Calculated properties

Compound, Symmetry, Method, Result
lithium indium plutonium bromide LiIn2PuBr6, #148, DFT-HSE06, calculated minimum direct energy gap 2.91 eV
HfZrZn intermetallic, #107, DFT-r2SCAN, NN Hf–Zn separation 2.88 Å; NN Zr–Zn separation 2.93 Å